DFT results

1. Zr3Se2S4, sheet: r²SCAN (remark: doubtful) mean electron effective mass 0.50 electron masses
2. alpha-PdBi₂, (010)-oriented surface, film thickness 6.5 Å: GGA-PBE work function 4.13 eV
3. NiFe₄ in I4/m, no. 87: EAM (force field) volume 11.4 Å³ per atom
4. LiPF6 in R-3, neutral Li interstitial, under +3% of biaxial strain in the (0001) plane (on the ordered crystal's own axes), 32-atom cell: MS2 net spin moment of the cell 1 μB, largest spin moment on one atom 0.365 μB